DFT results

Within r2SCAN+rVV10, Ce-doped tetragonal ZrO₂ (P42/nmc) with 6.25% of the cation sites substituted (stress-free, one quasi-random Zr30Ce2O64 cell) is found to have an ECN(Ce) of 7.6, a mean bond length of cerium atoms of 2.292 Å, an ECN(Zr) of 6.7, a mean bond length of zirconium atoms of 2.159 Å, an ECN(O) of 3.4 and a mean bond length of oxygen atoms of 2.166 Å.
C15 Al₂La (averaged over orientations, single crystal with fully diffuse surfaces) was studied in PBEsol + a Boltzmann size-effect model (remark: not checked against measurements; its bulk resistivity comes from a calculation that missed its lab check), where its ρ(295 K) of a square wire, w = h = 5 nm equals 80.7 μΩ·cm, its ρ(295 K) of a square wire, w = h = 10 nm equals 64.8 μΩ·cm, its ρ(295 K) of a square wire, w = h = 20 nm equals 57.1 μΩ·cm and its ρ(295 K) of a square wire, w = h = 50 nm equals 52.7 μΩ·cm.
AlAs (aluminum arsenide) in F4̄3m, No. 216 (in tension along [100], other stresses relaxed) was studied in DFT (r2SCAN), where its d(Al–As) of the most stretched bond at tensile strain ε = 12.5% equals 2.515 Å, its d(Al–As) of the most stretched bond at tensile strain ε = 15% equals 2.531 Å, its d(Al–As) of the most stretched bond at tensile strain ε = 17.5% equals 2.548 Å, its d(Al–As) of the most stretched bond at tensile strain ε = 20% equals 2.568 Å, its d(Al–As) of the most stretched bond at tensile strain ε = 22.5% equals 2.588 Å and its d(Al–As) of the most stretched bond at tensile strain ε = 25% equals 2.610 Å.
TlSr2CaCu2O7 in P4/mmm (r2SCAN structure) was studied in r2SCAN + spin-orbit coupling + Boltzmann transport with a constant mean free path (remark: the same calculation in r2SCAN missed its lab check; so anisotropic that a polycrystal's value can lie far from the mean), where its nH(295 K) from the magnitude of the mean Hall coefficient equals 0.770 ×10²² cm⁻³ and its μ_Hall/ℓ (T = 295 K, MFP ℓ in nm) equals 2.13 cm² V⁻¹ s⁻¹.
bcc rubidium (r2SCAN structure) was studied in HSE06 + Boltzmann transport with a constant mean free path (remark: the same calculation in r2SCAN missed its lab check), where its weak-field ordinary Hall coefficient at 295 K equals -5.92 ×10⁻¹⁰ m³/C.
Within rev-vdW-DF2, the reaction Si(CH3)(N(C(CH3)(NCH3))(CH3))* → SiN(C(CH3)(NCH3))(CH3)* + CH3* on Ru(0001) (remark: not checked against measurements) is found to have a surface reaction energy ΔE, each adsorbate in its own cell of 0.28 eV.
Within HSE06 on r2SCAN geometries, an O vacancy (charge +1; the missing O was bonded to 3 In; nearest metals In at 1.8 Å, In at 2.1 Å, In at 2.3 Å, In at 3.1 Å and Ga at 3.3 Å) in amorphous phase of In-Ga-Zn-O with 2:1:1 cation stoichiometry (remark: not checked against measurements; a learned potential made the glass; it may ionize in a larger cell; this form is never the stable one in HSE06) is found to have an RMS field spread σB of the whole In, Ga and H EPR hyperfine pattern about its center of gravity of 366.8 mT, a standard deviation of the complete electron paramagnetic resonance line shape from hyperfine coupling to all indium, gallium and hydrogen nuclei but the single largest contributor of 85.3 mT and a spin-density participation ratio normalised to a cell of about 170 atoms of 0.051.
Within r2SCAN + transition-state theory with a kT/h prefactor, normal O site near the interface of an amorphous HfO₂ film on amorphous InGaZnO₄ (1.4 Å into the amorphous InGaZnO4 from interface 1, total charge +1, reaction: O-H → H on another O, sought towards the channel's middle) (remark: one path at one site in one model; not checked against measurements) is found to have a log10 of the ZPE-corrected forward rate constant in s⁻¹ at 125 °C of 8.6 and a log10 of the ZPE-corrected forward rate constant in s⁻¹ at 400 °C of 10.6.
An interstitial hydrogen atom paired with phosphorus on the silicon site in β-silicon nitride (net spin 0 μB at charge +2 and 1 μB at charge +1, in a metastable form at charge +1) was studied in r2SCAN + one-dimensional multiphonon theory with HSE06 coupling (remark: one charge is never the lowest (negative U); the pair isn't bound at some charges; from an extrapolated curve; near or past the s-wave limit, so it only shows fast capture; such values missed their lab check badly, and real capture can be far faster), where its σn(T = 300 K) for direct multiphonon capture of an electron at a defect of charge +2 equals 1.4e-12 cm².
Within ωB97M-V//r2SCAN+rVV10 with a CCSD(T) cluster correction, the reaction SiH2(g) + H* → SiH3* (insertion in a surface bond) at a surface Ge atom next to Ge on H/Si(001)-(2×1) (2.36 nm² cell) (remark: not checked against measurements; a structure isn't fully relaxed) is found to have a reaction energy relative to the separated reactants of -2.88 eV.
Zr_Ga at the PSF on the (112̄0) plane in GaN (gallium nitride) in P6₃mc, No. 186 (with a shift of 1/2[1-101], charge +1) was studied in DFT (r2SCAN), where its QTAIM charge of Zr in the site adjacent to the fault plane equals 2.31 e, its d_min(Zr–X) at the site nearest the fault plane, X = any neighboring atom equals 2.045 Å, its QTAIM charge of Zr at a site remote from the fault equals 2.32 e and its shortest interatomic distance to Zr at a site far from the fault equals 2.052 Å.
Within DD-RSH-CAM, aluminum on the zinc site in zincblende zinc selenide is found to have an Al–Se nearest-neighbour bond length for charge +1 of 2.39 Å and a displacement of Al from the lattice site in charge state +1 of 0.01 Å.